Simulation summary

When a surface O atom (bonded to Hf, and to Hf of the adsorbate; accepting an H bond from O; 0.1 Å above the adsorbate-free surface's top heavy atom) beside the adsorbed product of the step O-Hf(OtBu)3* + H2O → O-Hf(OH)(OtBu)2* + tBuOH (earlier: Hf(OtBu)4 binds at O-H and loses OtBu as tBuOH) on hydroxylated monoclinic HfO<sub>2</sub>(-111) surface (2.3 terminal OH/nm², 2.3 bridging OH/nm²) (coverage 0.76 per nm²) is calculated with r2SCAN ΔSCF on r2SCAN+rVV10 geometries (remark: its lab check passed, but had no case like this; the product may have lower forms), the O 1s core-level binding energy (CLBE, from the surface's pre-adsorption vacuum level, aligned to one measured peak) is 535.02 eV, the O 1s BE shift from the substrate signal is -0.19 eV, the initial-state component of the O 1s binding energy shift with respect to the substrate line is -0.27 eV and the O 1s final-state shift vs. the substrate line is 0.08 eV.

When a surface O atom (bonded to 2 H and Zn; donating an H bond to O; 0.6 Å above the adsorbate-free surface's top heavy atom) beside intact adsorbed acetylacetone (enol) on hydroxyl-terminated wurtzite ZnO(0001) with bridging OH at a surface density of 5.6 nm⁻² (coverage 0.92 per nm²) is calculated with HSE06 ΔSCF on r2SCAN+rVV10 geometries (remark: the slab has an unscreened polarization field; the slab's own field lowers the top's lines by roughly 0.2 eV against the substrate's; at best metastable, as a reacted form is lower; a bond of the surface opens), the O 1s core-level binding energy (CLBE, from the surface's pre-adsorption vacuum level, aligned to one measured peak) is 536.43 eV and the O 1s BE shift from the substrate signal is 3.31 eV.